Calculated properties

SrVAsO6 (P-31c, #163), holes; HSE06 + spin-orbit coupling (remark: The holes are so heavy that they may hop rather than move in bands, which the calculation assumes); highest power factor normalised by the relaxation time at 300 K: 20 ×10¹⁰ W/(m K² s); highest power factor normalised by the relaxation time at 600 K: 24 ×10¹⁰ W/(m K² s); highest power factor normalised by the relaxation time at 900 K: 25 ×10¹⁰ W/(m K² s)
Al2Te2Se (Imm2, #44); r²SCAN+rVV10; F_vib(50 K): 33 meV atom⁻¹; F_vib(100 K): 28 meV atom⁻¹; F_vib(200 K): 6 meV atom⁻¹; F_vib(298 K): -26 meV atom⁻¹; F_vib(600 K): -165 meV atom⁻¹; F_vib(1000 K): -409 meV atom⁻¹
CrV2MoO6 (R3); r²SCAN+U and HSE06 (remark: signs depend on the cell's orientation); piezoelectric constant d11: -1.0 pC/N; piezoelectric constant d14: -2.1 pC/N; piezoelectric constant d15: -2.0 pC/N; piezoelectric constant d22: 0.3 pC/N; piezoelectric constant d31: 1.0 pC/N; piezoelectric constant d33: 0.4 pC/N
RhPS4 (P-1); r²SCAN + spin-orbit coupling (remark: The undoped crystal's own electrons and holes change the coefficient by 10 μV/K or more up to 10¹⁸ per cm³ at 900 K, and the second set's often at heavier doping and lower temperature too. Those values hang on the gap, and on giving electrons and holes the same relaxation time. r2SCAN usually makes a gap too narrow. HSE06 gives these bands a gap of 2.11 eV); intrinsic charge-carrier density (ni, 900 K): 1.6e+17 cm⁻³